r²SCAN + harmonic transition-state theory gives a Si dangling bond (backed by three Si, a centre of the Pb family) near the interface of SiO2 on Si0.75Ge0.25(110) coherently strained to Si (0.7 Å into the Si0.75Ge0.25 from interface 2, total charge 0, reaction: Si-H + H′2 → Si-H′ + HH′) (remark: one path at one site in one model; only H's modes are counted; no tunnelling; the same calculation in HSE06 missed its lab check) a forward H/D kinetic isotope effect at 125 °C of 2.7, a forward H/D kinetic isotope effect at 400 °C of 2.3, a deuterium kinetic isotope effect (k_H/k_D) for the backward reaction at 125 °C of 2.7 and a deuterium kinetic isotope effect (k_H/k_D) for the backward reaction at 400 °C of 2.3.

r²SCAN + harmonic transition-state theory gives a regular As-As bond near the Al2O3/As-terminated In0.5Ga0.5As(001) interface (1.2 Å into the In0.5Ga0.5As from interface 1, the upper As-terminated (001) face of In0.5Ga0.5As against Al2O3, total charge 0, reaction: among the atoms of As-As + HCl, a step that breaks As-As and As-H and forms As-As and As-H) (remark: one path at one site in one model; a more direct path may be much lower; only H's modes are counted, with one too many at the saddle; no tunnelling; not checked against measurements) a forward H/D kinetic isotope effect at 125 °C of 2.0, a forward H/D kinetic isotope effect at 400 °C of 1.4, a deuterium kinetic isotope effect (k_H/k_D) for the backward reaction at 125 °C of 2.0 and a deuterium kinetic isotope effect (k_H/k_D) for the backward reaction at 400 °C of 1.4.

r²SCAN + harmonic transition-state theory predicts that trivalent Si center back-bonded to two Si atoms and one O atom near the Si(001)/Al2O3 interface (0.6 Å into the Si from interface 2, the lower (001) face of Si against Al2O3, total charge 0, reaction: Si-H + H2O → Si-OH + H2) (remark: one path at one site in one model; only H's modes are counted; no tunnelling; not checked against measurements) has a forward H/D kinetic isotope effect at 125 °C of 2.9, a forward H/D kinetic isotope effect at 400 °C of 1.9, a deuterium kinetic isotope effect (k_H/k_D) for the backward reaction at 125 °C of 1.5 and a deuterium kinetic isotope effect (k_H/k_D) for the backward reaction at 400 °C of 1.6.

r²SCAN + harmonic transition-state theory gives an In dangling-bond defect (two In–P back bonds, one In–O) in the interfacial region of Al2O3 on In-terminated InP(001) (0.5 Å into the InP from interface 1, the upper cation-terminated (001) face of InP against Al2O3, total charge -1, reaction: In-H + H in a bond of the channel → bare In + H2) (remark: one path at one site in one model; the bonds that change differ from those named; only H's modes are counted, with one too many at the saddle; no tunnelling; not checked against measurements) a forward H/D kinetic isotope effect at 125 °C of 2.3, a forward H/D kinetic isotope effect at 400 °C of 1.5, a deuterium kinetic isotope effect (k_H/k_D) for the backward reaction at 125 °C of 2.8 and a deuterium kinetic isotope effect (k_H/k_D) for the backward reaction at 400 °C of 1.9.

r²SCAN + harmonic transition-state theory gives an N(Al)3 dangling-bond defect near the Al0.25Ga0.75N(0001)/Al2O3 interface (1.1 Å into the Al0.25Ga0.75N from interface 2, the N face, (000-1), of Al0.25Ga0.75N against Al2O3, total charge 0, reaction: N-H → bare N + H on a nearby anion) (remark: one path at one site in one model; only H's modes are counted; no tunnelling; not checked against measurements) a forward H/D kinetic isotope effect at 125 °C of 3.9, a forward H/D kinetic isotope effect at 400 °C of 2.4, a deuterium kinetic isotope effect (k_H/k_D) for the backward reaction at 125 °C of 3.8 and a deuterium kinetic isotope effect (k_H/k_D) for the backward reaction at 400 °C of 2.4.

r²SCAN + harmonic transition-state theory predicts that a regular Si-O bond near the interface of HfO2/nitrided SiO2 on Si(001) (1.4 Å into the amorphous SiO2 from interface 2, the first interface of SiO2 with HfO2, total charge 0, reaction: among the atoms of Si-O + a free H atom, a step that breaks Hf-O and Hf-O and forms Hf-O, Hf-O, Hf-O and O-H) (remark: one path at one site in one model; a more direct path may be much lower; the path may cross electronic states; may include a change elsewhere in the stack; only H's modes are counted; no tunnelling; not checked against measurements) has a forward H/D kinetic isotope effect at 125 °C of 0.4 and a forward H/D kinetic isotope effect at 400 °C of 0.8.

r²SCAN + harmonic transition-state theory gives a Si dangling bond (backed by three Si, a centre of the Pb family) near the interface of Si(001)/SiO2 system (0.9 Å into the Si from interface 1, total charge 0, reaction: Si-Cl + H2O → Si-OH + HCl) (remark: one path at one site in one model; only H's modes are counted; no tunnelling; not checked against measurements) a forward H/D kinetic isotope effect at 125 °C of 3.1 and a forward H/D kinetic isotope effect at 400 °C of 2.1.

r²SCAN + harmonic transition-state theory gives an O vacancy near the interface of Al2O3 on 4H-SiC(0001) (0.8 Å into the amorphous Al2O3 from interface 1, the Si face, (0001), of 4H-SiC against Al2O3, total charge +2, reaction: H in the O vacancy + H on a nearby anion → the vacancy + H2) (remark: one path at one site in one model; only H's modes are counted, with one too many at the saddle; no tunnelling; not checked against measurements) a forward H/D kinetic isotope effect at 125 °C of 3.1, a forward H/D kinetic isotope effect at 400 °C of 1.8, a deuterium kinetic isotope effect (k_H/k_D) for the backward reaction at 125 °C of 1.6 and a deuterium kinetic isotope effect (k_H/k_D) for the backward reaction at 400 °C of 1.4.

r²SCAN + harmonic transition-state theory gives trivalent Si center back-bonded to two Si atoms and one O atom near the Si(001)/HfO2 interface (0.4 Å into the Si from interface 1, the upper (001) face of Si against HfO2, total charge -1, reaction: Si-H + H in a bond of the channel → bare Si + H2) (remark: one path at one site in one model; the bonds that change differ from those named; only H's modes are counted; no tunnelling; the same calculation in HSE06 missed its lab check) a forward H/D kinetic isotope effect at 125 °C of 3.5, a forward H/D kinetic isotope effect at 400 °C of 2.1, a deuterium kinetic isotope effect (k_H/k_D) for the backward reaction at 125 °C of 3.7 and a deuterium kinetic isotope effect (k_H/k_D) for the backward reaction at 400 °C of 2.4.

r²SCAN + harmonic transition-state theory gives Si DB with N_2O backbonding near the Si4O5N2/Si(001) interface (1.9 Å into the amorphous Si4O5N2 from interface 1, total charge 0, reaction: Si-H + H2S → Si-SH + H2) (remark: one path at one site in one model; an end point may not be fully relaxed; only H's modes are counted; no tunnelling; not checked against measurements) a forward H/D kinetic isotope effect at 125 °C of 2.5 and a forward H/D kinetic isotope effect at 400 °C of 1.9.